First-principles data

r2SCAN+rVV10 gives triclinic Re$_{4}$PS$_{8}$Br$_{2}$ (space group No. 2) an energy of formation of -0.59 eV per atom. DFT-r2SCAN gives cubic Zr$_{4}$Pd$_{2}$N (space group No. 227) a density of 8.08 g/cm³, an energy above competing phases of 0 meV/atom, a cohesive energy of 6.12 eV/atom and a states at Fermi level of 0.64 per eV per atom. r2SCAN+rVV10 predicts that monoclinic LiMg$_{11}$HgAu$_{5}$Al$_{6}$O$_{24}$ (space group No. 10) has a net moment of 0.00 μB per atom. Boltzmann equation in r2SCAN+U predicts that ZnNi(BO3)2 (space group R-3) (temperature: 300) has a mean lattice thermal conductivity in r2SCAN+U at 300 K of 14.4 W/(m K), a lattice thermal conductivity in its worst direction at 300 K by the Boltzmann equation in r2SCAN+U of 10.64 W/(m K), a ratio of the best direction's lattice thermal conductivity to the worst's at 300 K by the Boltzmann equation in r2SCAN+U of 1.53, a mean width of the phonons, as a share of their frequency, at 300 K by the Boltzmann equation in r2SCAN+U of 0.97 % and a share of the lattice thermal conductivity that is tunnelling between modes at 300 K by the Boltzmann equation in r2SCAN+U of 2.01 %. anisotropic Eliashberg theory in r2SCAN gives trigonal CaZnAlGe$_{2}$ (space group No. 156) (spin-orbit: if heavy) a superconducting temperature by anisotropic Eliashberg theory in r2SCAN, with any correction for spin-orbit coupling of 0.2 K. DFT-r2SCAN predicts that hexagonal Sc$_{4}$SiN$_{3}$ (space group No. 194) has a ratio of the second-greatest to the greatest of the three principal plasma energies of 1, a share of sunlight that a flat surface absorbs of 52 %, a transmittance of daylight through a film 10 nm thick of 50 %, a plasmonic quality −ε1/ε2 at 633 nm of 0.15, a reflectance at 633 nm of 44 % and a contrast of the reflectance between polarisations at 633 nm of 31 points. DFT-r2SCAN predicts that orthorhombic ordered Cd$_{0.5}$Zn$_{0.5}$Sb$_{2}$ (space group No. 22) (carriers: holes, per-atom: 0.1) has a superconducting temperature with 0.1 holes per atom in r2SCAN of 5.5 K, a superconducting temperature by anisotropic theory with 0.1 holes per atom in r2SCAN of 5.7 K, an electron-phonon coupling λ with 0.1 holes per atom in r2SCAN of 0.96 and a logarithmic mean energy of the phonons that couple with 0.1 holes per atom in r2SCAN of 7.5 meV. HSEsol gives tetragonal AgHg$_{3}$Cl$_{3}$ (space group No. 123) a computed band gap of 0.48 eV. r2SCAN+rVV10 predicts that orthorhombic BeSiS$_{3}$ (space group No. 21) has an energy of formation of -0.89 eV per atom. DFT-r2SCAN predicts that the (21-30) surface of LuCuO2 (space group P63/mmc) has a surface energy of 1.11 J/m². r2SCAN+rVV10 gives hexagonal PbTe (space group No. 194) a bulk modulus of 45 GPa. In experiments on PbTe (Fm-3m), the bulk modulus is 40.1 GPa. DFT-r2SCAN predicts that the (110) face of plattnerite (PbO$_{2}$) has a surface energy of 0.81 J/m².